compound; space group; system; theory; remark; top zone-centre optical mode [1/cm]
As₂Se₃ (arsenic triselenide); -; 2D sheet; DFT-LDA; without LO-TO splitting; 294
PdTe2; Pa-3; -; GGA-PBEsol; without LO-TO splitting; 166